Computed values

Formula  Space group  Case  experimental value  Method  Remark  Surface formation energy [J m⁻²]
InBi  F-43m  (110) surface, 12.1 Å film  -  SevenNet-0 (machine-learned potential)  -  0.3
W3GeSi5  Imm2, no. 44  (010)-oriented surface, d_slab = 4.9 Å  -  DFT (PBE)  -  2.6
6H-ZnS  -  (10-10)-oriented surface, d_slab = 4.4 Å  -  DFT (PBE)  -  0.7
KI  Fm-3m, no. 225  (001)-oriented surface, d_slab = 7.0 Å  surface energy = 0.139 J/m² ((001) face, extrapolated to 0 K, cleavage or contact angle)  DFT (LDA)  doubtful: it includes the strain energy of another functional's geometry  0.1
orthorhombic Ni3Sn2  -  (001)-oriented surface, d_slab = 4.1 Å  -  DFT (PBE)  -  1.1
HfTiC  R3m, no. 160  (11-20)-oriented surface, d_slab = 4.8 Å  -  DFT (PBEsol)  -  3.0
LaOs2Si2  I4/mmm, no. 139  (100)-oriented surface, d_slab = 8.4 Å  -  MACE-MPA-0 (machine-learned potential)  -  1.9
PdTeSe  P3m1, no. 156  (11-20)-oriented surface, d_slab = 9.8 Å  -  DFT (PBEsol)  -  0.8
B27 TiSi  -  (001)-oriented surface, d_slab = 5.0 Å  -  DFT (r2SCAN)  -  2.5
PdPtSn8  C222, no. 21  (100)-oriented surface, d_slab = 6.4 Å  -  DFT (PBEsol)  -  0.6
SnO2  P3_221, no. 154  (0001)-oriented surface, d_slab = 8.5 Å  -  DFT (PBE)  -  0.4
ilmenite CdSnO3  R-3, no. 148  (0001)-oriented surface, d_slab = 4.9 Å  -  MACE-MPA-0 (machine-learned potential)  -  0.6
wolframite-type ScTaO4  P2/c, no. 13  (010)-oriented surface, d_slab = 11.4 Å  -  r²SCAN+rVV10  doubtful: it includes the strain energy of another functional's geometry  1.3
FeGeSi  Ima2, no. 46  (010)-oriented surface, d_slab = 11.4 Å  -  SevenNet-0 (machine-learned potential)  -  0.9
Ru2Rh  C2/c, no. 15  (001)-oriented surface, d_slab = 10.6 Å  -  DFT (PBEsol)  doubtful: it includes the strain energy of another functional's geometry  2.9
LaYO3  P2_1/m, no. 11  (010)-oriented surface, d_slab = 5.6 Å  -  vdW-DF-C09  -  1.6
hcp Hf  P63/mmc  (10-10) surface, 21.9 Å film  -  DFT (LDA)  doubtful: it includes the strain energy of another functional's geometry  2.1
Ni2Ge  P63/mmc  (11-20) surface, 7.9 Å film  -  DFT (LDA)  doubtful: it includes the strain energy of another functional's geometry  1.7
CaIn  I4/mmm, no. 139  (100)-oriented surface, d_slab = 3.6 Å  -  PET-OMat-S (machine-learned potential)  -  0.8
LaCeO2Te  I4mm, no. 107  (100)-oriented surface, d_slab = 4.1 Å  -  DFT (PBE)  -  0.6
Au3CuSn4  P-3m1  (10-10) surface, 11.1 Å film  -  DFT (PBEsol)  -  0.8
marcasite FeTe2  Pnnm  (001) surface, 3.8 Å film  -  DFT (PBE)  doubtful: it includes the strain energy of another functional's geometry  0.9
delta-WN  -  (11-20)-oriented surface, d_slab = 8.5 Å  -  DFT (PBEsol)  -  2.0
β-MoSi2  P6222  (0001) surface, 11.0 Å film  -  DFT (PBE)  -  2.0
bcc Fe  Im-3m, no. 229  (001)-oriented surface, d_slab = 4.2 Å  Fe (α (bcc), Im-3m): mean surface energy = 2.2 J/m²  DFT (PBEsol)  -  3.0
GaIn2NAs2  I-4m2, no. 119  (100)-oriented surface, d_slab = 8.0 Å  -  DFT (PBE)  -  0.5
CuO  P4_2/mmc, no. 131  (101)-oriented surface, d_slab = 10.1 Å  -  MACE-MPA-0 (machine-learned potential)  -  0.5
Mg2CaSn2S5  I4/mmm, no. 139  (100)-oriented surface, d_slab = 6.0 Å  -  DFT (PBE)  -  0.7
SrPdCdGa2  P4/nmm, no. 129  (100)-oriented surface, d_slab = 8.8 Å  -  DFT (PBEsol)  -  1.0
AuCuIn2  P-3m1, no. 164  (10-10)-oriented surface, d_slab = 14.6 Å  -  AM05  doubtful: it includes the strain energy of another functional's geometry  0.9
Ba2CaMoO6  Fm-3m, no. 225  (110)-oriented surface, d_slab = 6.0 Å  -  DFT (r2SCAN)  doubtful: it includes the strain energy of another functional's geometry  1.0
wurtzite GaN  P63mc  (10-10) surface, 8.4 Å film  -  Tersoff (force field)  -  1.8